First-principles data

crystal & symmetry & method & volume [Å³/atom] \\
\hline
Ta4Pd5Au & Cmmm, no. 65 & PET-OMat-S (machine-learned potential) & 16.4 \\
Mg2BeHg3Te6 & P3m1, no. 156 & DFT (PBEsol) & 32.1 \\
Nb2Ga & P-62m, no. 189 & PET-OMAD-S (machine-learned potential) & 16.9 \\
Mg2Cd3SSe4 & R3m, no. 160 & DFT (r2SCAN) & 27.1 \\